First-principles data

At the r2SCAN meta-GGA level, Mg<sub>2</sub>Nb<sub>2</sub>O<sub>7</sub> (P2<sub>1</sub>/c) shows an E<sub>form</sub> of -2.92 eV/atom.
At the r2SCAN+U level, Li<sub>2</sub>WF<sub>6</sub> (P4<sub>2</sub>/mnm) shows an E<sub>form</sub> of -2.96 eV/atom.
At the r2SCAN+rVV10 level, LiNi<sub>2</sub>Cu<sub>3</sub> (Pmma) shows an E<sub>form</sub> of 0.04 eV/atom.
According to r2SCAN meta-GGA, Sc<sub>2</sub>VPd<sub>9</sub> (P4/mmm) has an E<sub>form</sub> of -0.68 eV/atom.
At the r2SCAN+U level, Li<sub>2</sub>CrO<sub>3</sub> (C2/c) shows an E<sub>form</sub> of -2.25 eV/atom.
According to r2SCAN meta-GGA, diantimony triselenide (P-31m) has an E<sub>form</sub> of -0.18 eV/atom. When Sb2Se3 (phase not stated) is measured, the formation enthalpy is -133 kJ/mol (298.15 K, derived from enthalpy of mixing at 935 K, liquid mixing calorimetry).
At the r2SCAN+rVV10 level, La2SnS5 (Pbam) shows an E<sub>form</sub> of -1.82 eV/atom.
According to r2SCAN meta-GGA, UZnGe<sub>2</sub> (P4/mmm) has an E<sub>form</sub> of -0.32 eV/atom.
According to DFT (PBEsol), Sr5Nb5O17 (Immm) has an E<sub>form</sub> of -3.00 eV/atom.
At the r2SCAN+rVV10 level, Hg<sub>24</sub>Zn<sub>7</sub>TaSe<sub>32</sub> (I-42m) shows an E<sub>form</sub> of -0.34 eV/atom.
According to r2SCAN+rVV10, Li<sub>2</sub>SnSe<sub>3</sub> (Cc) has an E<sub>form</sub> of -0.95 eV/atom.
According to r2SCAN meta-GGA, Sr<sub>5</sub>Si<sub>2</sub>P<sub>6</sub> (Pbam) has an E<sub>form</sub> of -1.05 eV/atom.
At the r2SCAN meta-GGA level, Rh3Sn (P63/mmc) shows an E<sub>form</sub> of -0.27 eV/atom.
At the r2SCAN meta-GGA level, AlIrO<sub>4</sub> (P2<sub>1</sub>/c) shows an E<sub>form</sub> of -1.87 eV/atom.
According to r2SCAN+U, Ga<sub>8</sub>V<sub>7</sub>SbO<sub>24</sub> (C2/m) has an E<sub>form</sub> of -2.21 eV/atom.
At the r2SCAN meta-GGA level, Cs2GeSe3 (C2/m) shows an E<sub>form</sub> of -1.07 eV/atom.
According to DFT (PBEsol), La6Ir2Pt (P-31m) has an E<sub>form</sub> of -0.56 eV/atom.
According to HSEsol, RuIn<sub>32</sub>As<sub>7</sub>P<sub>24</sub> (P1) has an E<sub>form</sub> of -0.26 eV/atom.
According to r2SCAN meta-GGA, Zr4BN2 (C2/m) has an E<sub>form</sub> of -1.34 eV/atom.
According to r2SCAN+rVV10, Hf<sub>3</sub>Sn (P6<sub>3</sub>/mmc) has an E<sub>form</sub> of -0.28 eV/atom.
According to r2SCAN meta-GGA, SrRh<sub>6</sub>Sb<sub>4</sub> (P-6m2) has an E<sub>form</sub> of -0.60 eV/atom.
According to r2SCAN meta-GGA, Y<sub>4</sub>SbTe<sub>3</sub> (Cmmm) has an E<sub>form</sub> of -1.52 eV/atom.
According to PBE0, Sr<sub>24</sub>Ca<sub>7</sub>MnO<sub>32</sub> (R3m) has an E<sub>form</sub> of -2.77 eV/atom.
At the optB86b-vdW level, chalcopyrite BeSnAs<sub>2</sub> shows an E<sub>form</sub> of -0.19 eV/atom.
At the DFT (PBEsol) level, BaAl<sub>4</sub> (I4/mmm) shows an E<sub>form</sub> of -0.25 eV/atom. Experiment gives it a formation enthalpy of -28 kcal/mol, or -0.243 eV/atom (298 K).
According to r2SCAN+rVV10, MnAlCl6 (P1) has an E<sub>form</sub> of -1.62 eV/atom.
At the r2SCAN meta-GGA level, Er2O2Se (P-3m1) shows an E<sub>form</sub> of -3.48 eV/atom.
At the r2SCAN meta-GGA level, NdMg<sub>4</sub>Ga<sub>2</sub> (Cmmm) shows an E<sub>form</sub> of -0.35 eV/atom.
At the r2SCAN+rVV10 level, cadmium hydroxide chloride (P6<sub>3</sub>mc) shows an E<sub>form</sub> of -1.33 eV/atom. As measured, it has a formation enthalpy of -1.29 eV/atom (298 K).
According to r2SCAN meta-GGA, FeIr2 (Immm) has an E<sub>form</sub> of -0.05 eV/atom.
At the r2SCAN meta-GGA level, Gd<sub>24</sub>YGa<sub>7</sub>O<sub>48</sub> (Cm) shows an E<sub>form</sub> of -3.38 eV/atom.
According to r2SCAN meta-GGA, Zr2NbSi2 (P4/mbm) has an E<sub>form</sub> of -0.91 eV/atom.